Simulation summary

With HSE06 ΔSCF on r²SCAN+rVV10 geometries, we obtain for a C atom (in C5H5Mg; bonded to H and 2 C, and to Zn of the surface) of reacted MgCp2 (split into C5H5Mg (on O and Zn) and C5H5 (on In)) on clean amorphous InGaZnO₄ surface (coverage 0.86 per nm²) (remark: its lab check passed, but had no case like this; one small patch, and a learned potential made the glass; other products may be lower) a C 1s core ionization energy (relative to the vacuum level of the surface with no adsorbate, calibrated using one experimental peak) of 290.01 eV.
Calculations on polar o-HfO₂ with 3.12% of the cations replaced by Te (stress-free, one quasi-random Hf31TeO64 cell) with r2SCAN (remark: not checked against measurements) yield a lattice constant a of 5.259 Å, a b of 5.039 Å and a lattice parameter c of 5.065 Å.
Calculations on the gas-phase dissociative ionization e⁻ + FeH(CO) → Fe(CO) + H⁺ + 2 e⁻ with r²SCAN-D4//ωB97X-D3(BJ) (remark: not checked against measurements; a ground state's spin is unsure) yield a thermochemical threshold at 0 K of 16.72 eV.
Calculations on a 3 ML film of MoSe₂ with layer sequence (AbA)(BcB)(CaC) (sites lettered from the bottom, anions in capitals, doped by two symmetric gates, carriers at 300 K, atoms held fixed) with rev-vdW-DF2 with spin-orbit coupling (remark: not checked against measurements) yield a fraction of the doped electrons in layer 1 from the bottom at n = 1×10¹³ cm⁻² of 0.37, a fraction of the doped electrons in layer 2 from the bottom at n = 1×10¹³ cm⁻² of 0.44, a fraction of the doped electrons in layer 3 from the bottom at n = 1×10¹³ cm⁻² of 0.18, a fraction of the doped electrons in layer 1 from the bottom at n = 3×10¹³ cm⁻² of 0.37, a fraction of the doped electrons in layer 2 from the bottom at n = 3×10¹³ cm⁻² of 0.41 and a fraction of the doped electrons in layer 3 from the bottom at n = 3×10¹³ cm⁻² of 0.22.